PBEsol+D3(BJ) gives Ge5As in C2/m (remark: doubtful: it includes the strain energy of another functional's geometry) a mixing enthalpy (reference states: Ge and As, both in space group R$\bar{3}$m) of -16.08 meV per atom.